First-principles data

wurtzite GaN, F–Li defect pair (F_N–Li_Ga), charge 0, Cs symmetry, local vibrational mode: the 3rd highest of 6, mostly of atoms other than the defect's Li and F, in a phonon gap | r2SCAN meta-GGA (remark: its lab check passed, but had no case like this) | harmonic wavenumber 514 cm-1 | harmonic wavenumber (72-site cell, one k-point) 505 cm-1 | harmonic wavenumber (⁶Li in place of ⁷Li at the defect's Li) 515 cm-1
otherwise H-covered Si(001)-2×1, band of the umbrella of SiH3 bonded to C (one mode per cell) at the reacting site after the step Si2H6(g) → SiH3* + SiH3* (at the two atoms of one dimer (bare Si and bare C)), 2.4 nm² cell | r²SCAN+rVV10 (remark: the product may have lower forms) | harmonic wavenumber 930 cm-1 | harmonic wavenumber with D in place of H 679 cm-1